Simulation summary

* Na2GaAlO4 (C2/m): SevenNet-l3i5 (machine-learned potential) (remark: without LO-TO splitting) highest phonon wavenumber at q = 0 (without LO–TO splitting) 575 cm⁻¹
* TaNb3As2Sb2 (Cm): PET-OMat-S (machine-learned potential) (remark: without LO-TO splitting) highest phonon wavenumber at q = 0 (without LO–TO splitting) 270 cm⁻¹
* TaAl (Cmmm), using the WAl cell parameters: LDA D(E) averaged from about 0.2 eV below to about 0.2 eV above EF 0.425 states/eV per atom, mean magnitude of the group velocity on the Fermi surface 6.137 10⁵ m/s
* Mg6TeS2Se3 (C2): PBEsol E_f -1.20 eV atom⁻¹
* Pt2CoVSi4 (Pm): PBE D(E) averaged from about 0.2 eV below to about 0.2 eV above EF 0.555 states/eV per atom, spin polarisation in the vicinity of the Fermi level 34.20 %, maximum site-projected spin moment 0.925 μB
* K3Li3PAs (R3m), -0.8% biaxial strain in the (0001) plane: PBEsol calculated band gap 1.10 eV
* Co4SiO7 (P63): PBE+U a-axis length 7.790 angstrom, cell parameter along the c axis 4.717 angstrom
* MgInAlO4 (R3m): PBEsol elastic stiffness constant C13 109.4 GPa, elastic stiffness constant C33 258.8 GPa, elastic stiffness constant C44 71.54 GPa, Poisson's ratio (Hill) 0.317, longitudinal sound velocity vl (polycrystalline) 7.215 km/s, transverse wave speed cT in a polycrystalline solid 3.736 km/s
* LaGaAl2O6 (R3): MACE-MPA-0+D3(BJ) (machine-learned potential) average volume per atom 10.5 Å3/atom
* VWS2Se2 (P3m1): r2SCAN+rVV10 magnetization M 0.16 μ_B/atom
* Al2NAs (P3m1): PBE+D3(BJ) average volume per atom 15.8 Å3/atom
* WFe2B3 (Cmcm): SevenNet-l3i5 (machine-learned potential) E_f -0.38 eV atom⁻¹
* RuCoSi4 (R-3m): PET-OMat-S (machine-learned potential) (remark: without LO-TO splitting) highest phonon wavenumber at q = 0 (without LO–TO splitting) 335 cm⁻¹
* Ti2SiGeN4O2 (P1), +1% biaxial strain in (001), no Poisson relaxation: PBEsol (remark: doubtful) hole effective mass mh* harmonically averaged over directions 1.718 m₀
* Au2PdIn (P4/mmm), -1% biaxial strain in the (001) plane: PBEsol D(E) averaged from about 0.2 eV below to about 0.2 eV above EF 0.424 states/eV per atom, mean magnitude of the group velocity on the Fermi surface 7.054 10⁵ m/s, average in-plane stress (σxx + σyy)/2 (tensile > 0) -0.591 GPa
* Ga5AlP6 (Cm), +3% equibiaxial strain in (001): PBEsol average volume per atom 20.9 Å3/atom
* Fe3SSe2 (P-6m2): PBE magnetization M 1.13 μ_B/atom
* ordered Hf0.5Ti0.5O2 (P21212): PBE average volume per atom 11.4 Å3/atom
* ordered In0.5Ga0.5P (P3m1): GFN1-xTB (tight binding) average volume per atom 24.1 Å3/atom
* InGa3TeSe3 (P3m1), [1-100]–[11-20] shear strain: +2.4%: HSE03 calculated band gap 0.81 eV
* AuCu3Sn4 (P2/m), +1.5% [100] uniaxial strain: vdW-DF-cx average volume per atom 20.1 Å3/atom
* Al6P2As3Sb (Cm), +1.6% uniaxial strain along [001], other dimensions held: PBE electron effective mass m* 0.16 m₀
* ordered In0.25Al0.75As (P-43m), +0.75% [001] uniaxial strain: B3LYP calculated band gap 2.37 eV
* Ti3Hg (Pm-3m): PBEsol D_calc 8.429 g/cm^3, average distance from each atom to its closest neighbor 2.883 angstrom, a-axis length 4.078 angstrom, average Hg-site bond length (12 nearest neighbors) 2.883 angstrom [experiment: a = 4.165 Å (Cu3Au type, high-temperature form)]
* CeHgSn (P63mc): SevenNet-l3i5 (machine-learned potential) average volume per atom 27.9 Å3/atom
* Li2HfWO6 (C2): HSE06@PBE calculated band gap 5.26 eV
* Fe (Fm-3m), +0.8% biaxial strain in the (001) plane: PBEsol (remark: doubtful) D(E) averaged from about 0.2 eV below to about 0.2 eV above EF 1.647 states/eV per atom, mean magnitude of the group velocity on the Fermi surface 3.701 10⁵ m/s, strain-induced change in total energy 1.764 meV atom⁻¹, average in-plane stress (σxx + σyy)/2 (tensile > 0) 3.686 GPa
* B6N5As (P-62m): rev-vdW-DF2 average volume per atom 10.3 Å3/atom
* Ga3AlIn2N6 (P31m), +1.5% [1-100] uniaxial strain: mBJ calculated band gap 2.33 eV
* ordered NbS0.25Se1.75 (P3m1): PBE+D3(BJ) D_calc 6.324 g/cm^3, average distance from each atom to its closest neighbor 2.573 angstrom, a-axis length 3.407 angstrom, cell parameter along the c axis 24.98 angstrom, average Nb-site bond length (6 nearest neighbors) 2.579 angstrom
* Ga4PAs2Sb (P3m1): HSE06 (remark: doubtful: the step to a band edge, which was taken from another method's bands, may not hold here) calculated band gap 0.00 eV
* Al3In2N3Sb2 (Cm): PBEsol D_calc 5.370 g/cm^3, average distance from each atom to its closest neighbor 2.104 angstrom, a-axis length 12.50 angstrom, b 3.501 angstrom, cell parameter along the c axis 9.458 angstrom, β (conventional cell) 117.0 °